Computed values

| Crystal | Case | Method | Remark | Mean adsorption energy per H atom (H taken from gaseous ½ H2, negative if exothermic) [eV] |
|---|---|---|---|---|
| layer of atomic H on the stepped Mo(321) surface | H coverage of 14.4 atoms/nm² | rev-vdW-DF2 | this method missed its lab check on pure metals | -0.65 |
| layer of atomic H on the Cu(111) surface | H coverage of 9.9 atoms/nm² | RPBE on rescaled rev-vdW-DF2 geometries | the same calculation in rev-vdW-DF2 missed its lab check on pure metals | -0.06 |
| layer of atomic H on the Al-terminated RuAl(100) surface | H coverage of 9.8 atoms/nm² | rev-vdW-DF2 | this method missed its lab check on pure metals | -0.16 |